the Sc-Pd-Ag compound ScPdAg in No. 63 was studied in HSE12s, where its density of states within about 0.2 eV of the Fermi level equals 0.360 states/eV per atom.
Within r2SCAN, ordered Sn0.125Ge0.125Si0.75 in No. 146 is found to have an energy of formation of 0.2 eV per atom.
Within PBEsol, Li6OTe2 in P-3m1 is found to have a mean electron mass of 0.61 electron masses.
Within PET-OMat-S (machine-learned potential), the Ir-Cu-Ni compound Ir2Cu2Ni in No. 12 is found to have a lowest optical phonon at the zone centre (negative if imaginary) of 64.45 cm⁻¹.
the silver titanium indium oxide Ag2TiInO4 in No. 12 was studied in PBEsol (remark: not the ground state), where its mean distance from the Ti site to its 6 nearest neighbours equals 2.053 Å.
the lutetium indium gallium oxide LuIn2GaO6 in No. 187 was studied in r2SCAN, where its lowest optical phonon at the zone centre (negative if imaginary) equals 59.86 cm⁻¹.
orthorhombic copper germanium selenide in No. 44 was studied in r2SCAN, where its density of states within about 0.2 eV of the Fermi level equals 0.129 states/eV per atom.
Within PET-OMat-S (machine-learned potential), hexagonal molybdenum phosphide ((11-20)-plane biaxial strain: -1.5%) is found to have an energy relative to the unstrained cell of 9.767 meV/atom and a mean in-plane stress, positive in tension of -7.184 GPa.
Within LAK, tetragonal zirconia is found to have a calculated band gap of 4.7 eV. In experiments on it, the band gap is 5.8 eV (tetragonal).
the rubidium palladium fluoride Rb2PdF5 in No. 123 (+2.4% (100) biaxial strain, out-of-plane dimension fixed) was studied in r2SCAN (remark: without LO-TO splitting), where its top optical phonon equals 538 cm⁻¹.
YRuSi in P4/nmm (on the lattice of YNiSi) was studied in HSE06, where its calculated band gap equals 0.0 eV.
Within HISS, the vanadium palladium nickel germanide VPdNi2Ge2 in No. 99 is found to have a volume of 13 Å³ per atom.
MgCd4S3Te2 in No. 119 was studied in PBEsol (remark: doubtful), where its hole mass (harmonic mean over directions) equals 0.289 m_e.
Within r2SCAN, Cs2PbClI2Br3 in Fmm2 is found to have a density of 4.602 g/cm³, a mean distance to the nearest neighbour of 3.019 Å, a lattice constant a of 10.81 Å, a lattice constant b of 11.60 Å, a lattice constant c of 11.53 Å and a mean distance from Br to its nearest neighbour of 2.756 Å.
Within HISS, Ag2Te2Se in No. 12 is found to have a volume of 26 Å³ per atom.
ordered Sn0.5Ge0.5P in No. 122 was studied in SCAN (remark: doubtful: it includes the strain energy of another functional's geometry), where its energy of formation equals 0.2 eV per atom.
Within r2SCAN, Sr2GeSe4 in Ama2 (-1.5% biaxial strain in the (001) plane) is found to have a static permittivity of 11.
GeSi2 in No. 74 was studied in PBEsol, where its volume equals 21 Å³ per atom.
Within PET-OMat-S+D3(BJ) (machine-learned potential), InGaS2 in P3m1 is found to have an energy of formation of -0.6 eV per atom.
Within PBEsol, NaCl-type indium antimonide is found to have a calculated band gap of 0.0 eV. When InSb (ZnS type, F-43m) is measured, the band gap is 0.17 eV (298 K).
the W-Ru-Co compound WRuCo2 in No. 123 was studied in HSE06, where its lowest optical phonon at the zone centre (negative if imaginary) equals 132.0 cm⁻¹.
Within HSE06, LiMoOsAl in F-43m (+1.2% biaxial strain in the (001) plane) is found to have a calculated band gap of 0.0 eV.
HgSiN2 in No. 122 was studied in mTASK, where its calculated smallest direct gap equals 1.950 eV.
Within r2SCAN, the Na-Mg-La-Ag compound NaMgLaAg in No. 216 is found to have an energy of formation of 0.0 eV per atom.